## Li4OBr2 [I4/mmm], +1.5% [110] uniaxial strain
r2SCAN meta-GGA results
remark: without LO-TO splitting
ω_max(Γ): 530 cm⁻¹

## Li2InAlSeS3 [Cm]
r2SCAN+D3(BJ)-ATM results
remark: doubtful
orientationally averaged effective hole mass (harmonic average): 1.346 m_0

## aluminium monosulfide (AlS) [P63/mmc], P = 3 GPa
rVV10 results
remark: without LO-TO splitting
ω_max(Γ): 500 cm⁻¹

## Cd2HfSnO6 [R3]
WC results
calculated smallest direct gap: 1.907 eV

## Hf3MnP4 [P3m1]
SevenNet-l3i5 (machine-learned potential) results
shear modulus (VRH average): 64.92 GPa
polycrystalline Young's modulus (Hill): 171.4 GPa
elastic tensor component C11: 227.1 GPa
elastic tensor component C12: 125.5 GPa
elastic tensor component C13: 127.4 GPa
elastic tensor component C33: 217.3 GPa

## Lu3Y2GaN6 [P-6m2]
r2SCAN meta-GGA results
calculated electronic band gap: 1.45 eV

## TaFeIrAl [F-43m]
DFT (PBEsol) results
E_f: -0.57 eV per atom

## VPt [P4/mmm]
LAK results
density of states N(E) averaged over approximately E_F ± 0.2 eV: 0.624 states/eV per atom
average electron speed at the Fermi level: 4.860 10⁵ m/s

## thallous hexafluorophosphate (TlPF6) [R-3]
DFT-LDA results
average electron effective mass: 0.68 m_0

## L12-ordered Au3Cu, -3% [111] uniaxial strain
TASK results
remark: doubtful
density of states N(E) averaged over approximately E_F ± 0.2 eV: 0.284 states/eV per atom
average electron speed at the Fermi level: 9.908 10⁵ m/s

## HfNbCSn [P63mc]
OFR2 results
calculated electronic band gap: 0.00 eV

## zinc monoxide (ZnO) [P63mc], +1% equibiaxial strain in (11-20), other strain components zero
vdW-DF-cx results
calculated electronic band gap: 0.62 eV
experiment: unstrained ZnO (hexagonal (C6v)): band gap = 3.44 eV (single crystal, direct)